Simulation summary

MnSn4Te5 in I4, #79, (110) surface, 13.8 Å slab by hybrid DFT (HSE06) (remark: not the ground state) → calculated band gap 0.91 eV
Sc4P3Te in P6_3/mmc, #194, neutral Sc monovacancy (VSc) (3-fold site), 48-atom supercell, elemental reference states by PET-MAD-S 1.6 (machine-learned potential) → defect formation energy 2.90 eV
CaPt2AlGe in P4/nmm, #129, (100) surface, 4.1 Å slab by DFT (r2SCAN) → surface energy 1.07 J/m2
Cs2KRhF6 in Fm-3m, (110) surface, 6.4 Å film by DFT (PBEsol) → calculated band gap 1.97 eV
Sc2MnFeCGe2 in Cm, (010) surface, 7.3 Å film by hybrid DFT (HSE06) (remark: doubtful: it includes the strain energy of another functional's geometry) → surface energy 1.70 J/m2
Ta5Mo3 in C2/m, #12, (010) surface, 4.8 Å slab by hybrid DFT (HSE06) (remark: doubtful: it includes the strain energy of another functional's geometry) → surface energy 3.28 J/m2
TiNbO4 in Pmma, #51 by DFT-LDA → net moment 0.00 μB/atom
Mo3S2Se3Te in Cm, #8, two-dimensional crystal, 1L by r2SCAN+D3(BJ)-ATM+SOC → calculated smallest direct gap 1.467 eV
V7Pt in Im-3m, #229, Ni dopant on a Pt site (Ni_{Pt}), 1 out of 4 by hybrid DFT (HSE06) → substitution energy 2.08 eV
VGeSb, (100)-cut slab, thickness t ≈ 7 Å (ordered-cell indices), Ta substitution at the outermost V sites by DFT (r2SCAN) → work function 4.33 eV
In3Bi2SbS6 in Cm, #8 by optB86b-vdW (remark: doubtful: it includes the strain energy of another functional's geometry) → energy of formation -0.43 eV/atom
Cu3AgZn2Si2S8 in C2, #5 by AM05 (remark: doubtful: it includes the strain energy of another functional's geometry) → energy of mixing from Cu2ZnSiS4 and Ag2ZnSiS4 in the I-4 structure 16.07 meV/atom
NbW5Ga2 in P-4m2, #115 by SevenNet-l3i5 (machine-learned potential) → bulk modulus 239 GPa
Cd3HgS3Se in Cm, #8, (010) surface, 10.4 Å slab by DFT-LDA → electron affinity 4.49 eV
Se in Pm-3m, #221, substitutional Br dopant (BrSe), 1 out of 32 by mTASK → density of states within about 0.4 eV of the Fermi level 0.466 states/eV per atom
Sc6As2SeS in Pm, #6 by hybrid DFT (HSE06) → density of states within about 0.4 eV of the Fermi level 0.440 states/eV per atom
YSi3 in I4/mmm, In substituting for Y (17-fold site), 1 in 8 by DFT (r2SCAN) → lattice constant a 7.216 Å, lattice constant c 10.94 Å, mean distance from the doped site to its 17 nearest neighbours 3.313 Å, change in volume per atom 0.828 %
Pt5PdCu6 in P2/m, #10, (001) surface, 19.5 Å slab by vdW-DF2 (remark: doubtful: it includes the strain energy of another functional's geometry) → surface energy 0.83 J/m2
TaCr2 in Fd-3m, Fe substituting for Ta, 1 in 8 by DFT (r2SCAN) → lattice constant a 6.863 Å, mean distance from the doped site to its 16 nearest neighbours 2.849 Å, change in volume per atom -1.322 %
Pb2SnSeTe2 in P1, #1, neutral Se monovacancy (VSe) (next to 3 Pb and 3 Sn), 24-atom supercell, elemental reference states by PET-MAD-S 1.6 (machine-learned potential) → defect formation energy 2.35 eV
RuCoGa2 in Fm-3m, #225 by DFT (r2SCAN) → volume 12.6 Å³/atom
VMnIr2 in P4/mmm by BEEF-vdW (remark: doubtful) → density of states within about 0.4 eV of the Fermi level 0.882 states/eV per atom, spin polarisation near the Fermi level -34.12 %, largest spin moment on one atom 2.452 μB
Sc2Co3Pt in R-3m, neutral Pt-on-Co antisite, 24-atom cell, from the pure elements by DFT-LDA (remark: doubtful: it includes the strain energy of another functional's geometry) → defect formation energy -1.03 eV
Mg3Cd2ZnS6 in P3m1, #156, neutral H at an interstitial site (H_{i}), calculated in a cell of 48 atoms by DFT (r2SCAN) → largest shift of a host atom 0.805 Å